First-principles data

zirconium vanadium nitride (Zr2VN2) (C2/m), (110) facet, 16.4 Å thick layer by DFT-LDA (remark: doubtful: it includes the strain energy of another functional's geometry) → surface energy 3.1 J/m²
VCu5Al2 (Pmmm), neutral Al-on-Cu antisite (next to 4 Al, 2 Cu and 2 V), 32-atom cell by DFT (PBEsol) → density of states within about 0.4 eV of the Fermi level 0.471 states/eV per atom, net spin moment of the cell 0.000 μB, largest spin moment on one atom 0.722 μB
Cd3HgS3Se (Cm), Au substituting for Hg, 1 in 4 by DFT-LDA (remark: doubtful: the moment doesn't fit the electron count, so bands are partly filled on this k-mesh) → net spin moment of the cell 0.554 μB, largest spin moment on one atom 0.134 μB
indium gallium aluminum phosphide (InGaAl2P4) (I-42m), (100) facet, 8.4 Å thick layer by r²SCAN+rVV10 → electron affinity 4.4 eV
V-Cr-Mn compound V3Cr3Mn2 (Pmmm) by DFT (r2SCAN) → lattice constant a 4.031 Å, lattice constant b 4.056 Å, lattice constant c 5.713 Å
La2AlSi (P21/m), (110) surface, 10.0 Å film by hybrid DFT (HSE06) (remark: doubtful: it includes the strain energy of another functional's geometry) → surface energy 1.1 J/m²
Ir-Pd-Sn compound Ir2PdSn4 (R-3m), (10-11) facet, 7.2 Å thick layer by DFT (PBEsol) → computed band gap 0.0 eV
tin disulfide (I4_1/amd), ruthenium-on-tin substitution, sublattice concentration 1/8 by HSEsol (remark: doubtful: the cell isn't fully relaxed) → computed widest gap near the Fermi level 0.685 eV, computed gap between filled and empty levels 0.681 eV, net spin moment of the cell 2 μB, largest spin moment on one atom 1.344 μB [expt.: undoped SnS2 (hexagonal, P-3m1): band gap 2.3 eV]
(11-20) HgS3TeZn3 surface (P3m1), 10.0 Å thick layer by hybrid DFT (HSE06) → computed smallest direct gap 1.903 eV
CoITe, two-dimensional crystal by HISS → electron affinity 3.7 eV
Ti2Pd2Sn (R-3m) by r²SCAN+SOC → net moment 0.4 μB per atom
calcium orthostannate (Pbam), manganese-on-tin substitution, sublattice concentration 1/8 by DFT (r2SCAN) → net spin moment of the cell 3 μB, largest spin moment on one atom 2.735 μB